DFT results

r2SCAN on r2SCAN+rVV10 geometries predicts that an O atom (bonded to H and C, and to Al of the surface) of intact adsorbed EtOH on OH-terminated amorphous Al2O3 (7.2 OH nm⁻²) (0.90 nm⁻² coverage) (remark: one small patch, and a learned potential made the glass; the surface is metastable, as it has a lower form) has a Bader charge of O (ground state) of -1.29 e, a Bader charge of O (with the core hole, counting its charge) of -0.94 e and an adsorbate's gain of Bader electrons with the core hole (which overstates the charge transfer) of 0.12.
r2SCAN+rVV10 gives the reaction HfCpCl3 → Hf(C5H5)Cl2* + Cl* (HfCpCl3 = trichloro(cyclopentadienyl)hafnium) on clean Ru(0001) surface (1.01 nm² periodic slab model) (remark: this method missed its lab check on barriers; the adsorbed molecule has a nearly broken bond) an activation barrier (from the adsorbed state) of 0.68 eV.